Simulation summary

According to transition-state theory on rev-vdW-DF2//r2SCAN+rVV10, PCl3 adsorbed on amorphous SiO2 with 4.1 OH per nm² (1.45 nm² cell) (remark: not checked against measurements; one patch of a glass that a learned potential made; the slab has a lower form) has a Arrhenius activation energy of molecular desorption (250 °C) of 0.47 eV, a log10 of the rate constant of molecular desorption in s⁻¹ (150 °C) of 10.3, a log10 of the rate constant of molecular desorption in s⁻¹ (250 °C) of 11.4, a log10 of the rate constant of molecular desorption in s⁻¹ (350 °C) of 12.1 and a log10 of the rate constant of molecular desorption in s⁻¹ (450 °C) of 12.6. At the transition-state theory on r2SCAN+rVV10 level, the reaction AlEt3 → C6H14Al* + H* (by C-H scission; AlEt3 = triethylaluminium) at a full inhibitor layer of aniline (bound by aniline → C6H6N* + ½ H2; 2.6 per nm²) on bare Mo(110) (1.54 nm² cell, gas at 10 Pa) (remark: not checked against measurements; with estimated vibrations) shows a log10 of the prefactor of the reaction from the adsorbed state in s⁻¹ (250 °C) of 13.0 and a log10 of the rate constant of the reaction from the adsorbed state in s⁻¹ (250 °C) of -8.2. At the PBEsol on HSE06 geometries level, a germanium-vacancy complex (Ge_Si–V_Si) in Si (charge -1, spin 3/2, about C3v symmetry, nucleus: Si with 4 Si at 2.36 to 2.37 Å, 3.94 Å from the atom with the most spin, mean of 3 alike) (remark: the ground state is unsure) shows a net spin on the atom (in its Voronoi cell) of 0.033 electrons. At the r²SCAN level, a Ga atom (bonded to 4 O; 3.19 Å from the defect) at interstitial H (charge +1; as a hydroxyl; nearest metals Ga at 2.3 Å, Ga at 2.6 Å, In at 2.8 Å, In at 3.1 Å and In at 3.1 Å) in melt-quenched amorphous InGaZnO4 (quench rate 3 K/ps) (remark: not checked against measurements; a learned potential made the glass; without the cell's charged background, about 0.2 eV higher per unit of positive charge; with the core hole its sign may differ) shows an initial-state Ga 1s binding-energy shift (relative to its element's mean in the defect-free film) of 0.06 eV and an initial-state Ga 1s binding-energy shift (relative to the same atom without the defect) of 0.07 eV. According to r2SCAN+rVV10, a free-standing (100) slab of polar orthorhombic (Pca21) HfO2 with 6 cation layers (polar axis c, with 2 H2O taken up on each face per 25 Å² cell) (remark: not checked against measurements) has a polar displacement in the film's middle as a share of the bulk's (along the bulk's direction) of 97 %, a polar displacement of the cations relative to the anions in the film's middle (in-plane magnitude) of 0.279 Å and a polar displacement of the cations relative to the anions in the film's middle (out-of-plane magnitude) of 0.000 Å. According to ωB97M-V/SMD//B3LYP-D4, Si–O bond cleavage in SiF3-OSi(OSiH3)3 (a cluster model of SiO2) by F⁻ in aqueous solution (3 further explicit waters, etchant at 1 mol/L, associative path) (remark: this method missed its lab check; no saddle was found, so a constrained structure stands in for it) has a Gibbs energy of the first transition state relative to the separated reactants (Si-F forms, 25 °C) of 28.9 kJ/mol. According to ωB97M-V/C-PCM//B3LYP-D4, the aqueous cleavage of the W-O bond of WO2(OH)-OWO2OH (a cluster model of WO3) by HF with H3O⁺ (3 further explicit waters, etchant at 1 mol/L, its parts already together, a path on which the metal first binds the new group) (remark: this method missed its lab check; the change with temperature is unreliable; the metal has fewer neighbors than in many solids, so may react far more easily than its film; the metal may hold too few waters; ωB97M-V's barriers on metals are below measured ones; forms with a further bridge, which can be much lower, were left out) has a log10 of the Eyring rate per bond in s⁻¹ (80 °C, 1 mol/L of preassociated etchant) of 4.7. At the r²SCAN level, an O atom (bonded to 1 Ga and 2 Zn; 3.37 Å from the defect) at an O vacancy (charge 0; the missing O was bonded to 1 In and 2 Ga; nearest metals Ga at 1.4 Å, In at 1.7 Å, Ga at 2.9 Å, Zn at 3.3 Å and Ga at 3.4 Å) in amorphous indium gallium zinc oxide with an atomic ratio of In:Ga:Zn = 1:2:1 (remark: such values missed their lab check; a learned potential made the glass) shows a quadrupole coupling C_Q of ¹⁷O of 4.52 MHz and a field-gradient asymmetry η of 0.69.